Simulation summary

wurtzite GaN [P6$_3$mc], Mn atom occupying a Ga lattice site adjacent to a N monovacancy (MnGa–VN), charge 0, spin 5/2, about Cs symmetry, nucleus: Ga with 4 N at 1.91 to 1.96 Å, 3.19 Å from the atom with the most spin, mean of 2 alike; r²SCAN on HSE06 geometries (remark: the isotropic part lacks core polarization; in a test radical the isotropic part was over 25% off the all-electron value); ⁶⁹Ga isotropic hyperfine coupling 9.67 MHz; axial hyperfine coupling constant b of ⁶⁹Ga (with A∥ = a + 2b) 0.69 MHz